First-principles data

β-Si₃N₄(0001) with NH₂ and NH coverages of 6.0 and 6.0 nm⁻², band of the N-H stretch of hydrogen-bonded NH2 bonded to Si (the higher in wavenumber of 2 such; one mode per cell) at the reacting site after the step N-HfCl(NH2)2* + NH3 → N-Hf(NH2)3* + HCl (earlier: HfCl4 binds at N-H and loses Cl as HCl, then NH3 replaces the grafted group's Cl with NH2, releasing HCl (twice)), 1.5 nm² cell | rev-vdW-DF2 (remark: not checked against measurements; the product may have lower forms) | IIR per cell (E ⊥ surface): 25 km/mol
4H-SiC (space group P63mc), Cl on C's site next to a vacancy of Si, on the hexagonal site of Si and the quasi-cubic site of C, net spin 1 μB at charge +2 and 2 μB at charge +1 | HISS (remark: the spin is unsure; may be a broken-symmetry spin state; such values missed their lab check) | relaxation energy in charge state +2, from the equilibrium geometry of charge state +1: 0.46 eV | S (q = +2, from the q = +1 geometry): 7.1 | ħΩ (charge +2, +2/+1 configuration coordinate): 59 meV | relaxation energy in charge state +1, from the equilibrium geometry of charge state +2: 0.35 eV | S (q = +1, from the q = +2 geometry): 5.5 | ħΩ (charge +1, +2/+1 configuration coordinate): 55 meV
F on N's site with added H near the interface of Al2O3 on GaN(0001), 4.7 Å into the GaN from interface 1, the Ga face, (0001), of GaN against Al2O3 | TASK (remark: one site in one model; one charge is only metastable; its depth differs with its charge; the same calculation in HSE06 missed its lab check) | E(+2/+1) − EV, with EV of GaN: -0.58 eV
dissociation of adsorbed Rh(hfac)(CO)₂ into adsorbed Rh(hfac)(CO) and adsorbed CO on Rh(211) carrying 5.6 preadsorbed O atoms per nm², 1.78 nm² cell, hfac: hexafluoroacetylacetonate | r2SCAN+rVV10//rev-vdW-DF2 (remark: the same calculation in rev-vdW-DF2 missed its lab check on clean surfaces' barriers; the slab's lower magnetic state isn't used; it binds differently on the clean surface) | ΔETS relative to the clean surface (gas-phase reference for both): 2.08 eV